First-principles data

1. orthorhombic Cd2GaTaBi4 (space group Pmm2): DFT-LDA calculated VBM–CBM gap 0.00 eV
2. orthorhombic Sn2ZrTiO6 (space group Pmm2), +3% uniaxial strain along [001]: DFT (PBE) longest Ti–neighbour distance in the first coordination sphere 1.714 angstrom, ⟨ε⊥⟩ -0.626 %